Calculated properties

Formula & System & Method & Remark & Result \\
\hline
gas-phase reaction CH3CH(OH)CH2NCH2 → CH3C(CH2)OH + CH2NH & - & PBE0-D3(BJ) & not checked against measurements & reaction enthalpy at 298 K 71.7 kJ/mol; reaction entropy at 298 K and 1 bar 168 J/(mol K) \\
wurtzite-type AlN with zinc substituted on 6.25% and tungsten on 2.08% of the cation sites & stress-free, Al$_{44}$Zn$_3$WN$_{48}$ SQS supercell, one configuration & DFT-r2SCAN & - & static permittivity perpendicular to c (at fixed strain) 8.27; static permittivity along c (at fixed strain) 10.12 \\
gas-phase dissociative electron attachment e⁻ + SiEtCl2 → SiEtCl + Cl⁻ & - & B2GP-PLYP-D3(BJ)//ωB97X-D3(BJ) & not checked against measurements & thermochemical threshold energy at 0 K -0.10 eV \\
an O vacancy in amorphous InGaZnO4 (cooled at 3 K/ps) & 168-atom sample no. 8 & HSE06 (relaxed in HSE06) & a learned potential made the glass; not checked against measurements; the RPA puts such levels lower in energy; corrected for the glass's own relaxation & transition level below conduction band (+2/0, between each charge's most stable site) -0.21 eV \\
gas-phase reaction Se(SiMe3)2 + NH3 → Se(SiMe3)(NH2) + SiHMe3 & - & r2SCAN-D4//PBE0-D3(BJ) & not checked against measurements & reaction enthalpy at 298 K 169.1 kJ/mol \\
clean Al(111) & surface Al atom (bonded to 9 Al, and to Mo of the adsorbate; 0.3 Å below the adsorbate-free surface's top heavy atom) beside the adsorbed product of the step MoF6 → MoF5* + F*, adsorbed at a surface density of 0.91 × 10¹⁴ per cm² & r2SCAN ΔSCF on r2SCAN+rVV10 geometries & its lab check passed, but had no case like this; the product may have lower forms & core-level Al 2p3/2 binding energy (from the Fermi level, calibrated to one measured line) 72.12 eV; core-level Al 2p3/2 binding-energy shift (relative to the substrate's own line) -0.53 eV; initial-state part of the Al 2p3/2 shift (relative to the substrate's own line) -0.59 eV; final-state (screening) part of the Al 2p3/2 shift (relative to the substrate's own line) 0.06 eV \\
In-Ga-Zn oxide (amorphous, 2:2:1 metal atomic ratio) & In atom (bonded to 5 O at 2.05 to 2.27 Å), defect-free, melt-quenched sample 6 & DFT-r2SCAN & such values missed their lab check, which had only other elements; a learned potential made the glass; the sign means little, as η is near 1 & quadrupole coupling C_Q of ¹¹⁵In -157 MHz; field-gradient asymmetry η 0.95 \\
bare TiN(100) surface & C atom (bonded to 3 H and O) of intact adsorbed SiMe3(OMe), adsorbed at a surface density of 0.86 × 10¹⁴ per cm² & r2SCAN ΔSCF on r2SCAN+rVV10 geometries & not checked against measurements & initial-state part of the C 1s shift (relative to C bonded to 3 H and O in gaseous SiMe3(OMe), after adding the adsorbate-free surface's work function) 0.71 eV \\
a-InZnO (In:Zn = 1:2) & Zn atom (with a share of the trapped electrons; neighbours O at 1.95, 1.96 and 2.07 Å; nearest metal In at 2.58 Å; 3.04 Å from the defect) at interstitial H (charge -1; as a hydroxyl; nearest metals Zn at 2.3 Å, Zn at 2.4 Å, Zn at 2.5 Å, In at 2.8 Å and Zn at 3.0 Å) & DFT-r2SCAN & not checked against measurements; a learned potential made the glass; metals trap two of the electrons, and in HSE06 such forms are almost never as stable as charge +1; without the cell's charged background, about 0.2 eV higher per unit of positive charge; with the core hole its sign may differ & initial-state Zn 1s binding-energy shift (relative to its element's mean in the defect-free film) 0.58 eV; initial-state Zn 1s binding-energy shift (relative to the same atom without the defect) 0.78 eV \\
4H-SiC(000-1) with single-bilayer steps and hydrogen passivation everywhere but the reaction site & reaction GeH4(g) → GeH3* + H* (dissociative adsorption; GeH3 goes to the C atom and H to the Si atom) at an atom of a step's edge and a top atom bonded to it (bare Si and bare C), periodic surface cell, 2.62 nm² & transition-state theory on RPBE//r2SCAN+rVV10 & r2SCAN+rVV10 missed its lab check on barriers & log10 of the rate of crossing the barrier in s⁻¹ (from the gas at 1 Torr, per free site, 1100 °C) 0.5; log10 of the rate of crossing the barrier in s⁻¹ (from the gas at 1 Torr, per free site, 1350 °C) 0.9; log10 of the rate of crossing the barrier in s⁻¹ (from the gas at 1 Torr, per free site, 1600 °C) 1.3 \\
rutile TiO$_2$ with 1 Ti replaced by Sn in a supercell of 8 formula units & monodomain epitaxial (110) film, misfit strain 0%, C2/m symmetry, a ≤ b in the ideal rutile setting, at 0 K and constant strain & DFT (LDA) & the same calculation in r2SCAN+rVV10 missed its lab check; undoped rutile TiO2 comes out much too soft & mean static permittivity 343; static permittivity normal to the film 188; static permittivity along a 417; static permittivity along b 417; static permittivity along c 195 \\
rupture of the silicon-silicon bond in SiH(OSiH$_3$)$_2$-SiH$_3$ (a molecular model of native oxide on Si) on attack by the OH⁻ ion in water & plus 3 explicit H2O, etchant conc. 1 M, proceeding associatively & LC-ωPBE-D3(BJ)/SMD//B3LYP-D4 & this method missed its lab check; in ωB97M-V/SMD it lies below a neighboring minimum, so is no barrier from that side & Gibbs energy of the first transition state relative to the separated reactants (Si-O forms and H transfer, 25 °C) 41.9 kJ/mol; Gibbs energy of the third transition state relative to the separated reactants (H transfer, 25 °C) -0.5 kJ/mol \\
a free-standing (100) film of 6 cation layers cut from monoclinic (P21/c) HfO2 & with 1 × (O added as a peroxide) on each face per 27 Å² cell & HSE06 on r2SCAN+rVV10 geometries & not checked against measurements; the k-mesh can miss a band edge & electron affinity (from the bulk band edge, face with the higher vacuum level) 4.21 eV; electron affinity (from the bulk band edge, face with the lower vacuum level) 3.25 eV \\
CH$_3$O* → CH$_3$* + O* on Al/Ni-terminated NiAl(110) & - & harmonic transition-state theory on RPBE//rev-vdW-DF2 & - & log10 of the forward rate constant in s⁻¹ (200 °C) -2.1; log10 of the forward rate constant in s⁻¹ (300 °C) 0.6; log10 of the forward rate constant in s⁻¹ (400 °C) 2.4; log10 of the backward rate constant in s⁻¹ (300 °C, per site at unit coverages) -0.4 \\
amorphous SiO$_2$ with an OH coverage of 4.1 nm⁻² & etch step (*O)2SiF2 + HCl(g) → (*O)SiClF2 + *OH (HCl breaking the Si-O back bond; once the site has reacted with 1 HF), initial bond lengths at one Si site: Si–F 1.57 and 1.57 Å, Si–O 1.61 and 1.61 Å, cell area 1.45 nm² & ωB97M-V//r2SCAN+rVV10 with a CCSD(T) cluster correction & not checked against measurements; one patch of a glass that a learned potential made; one site of one small amorphous model; the surface is metastable, as it has a lower form & adsorption energy before reaction (negative if bound) -0.41 eV; reaction energy (from the separated reactants to the product) 0.11 eV \\
bcc Mo bicrystal containing interstitial S at an asymmetric Σ75 boundary, (3 -4 0)∥(2 -11 10), misoriented by 52.2° & number 3 of 93 candidate sites, most stable first, ranked by a machine-learned force field, solute areal density 0.67 nm⁻² & DFT-r2SCAN & not checked against measurements & segregation energy from its most stable site in bulk Mo (negative if bound) -2.93 eV \\